Computed values

Task: estimate the r2SCAN result for BaPtAs in P63/mmc.
Answer: formation energy per atom -1.13 eV atom⁻¹

Q: What does PBEsol give for ThRu$_2$B$_2$ in Fddd?
A: The formation energy per atom is -0.56 eV atom⁻¹.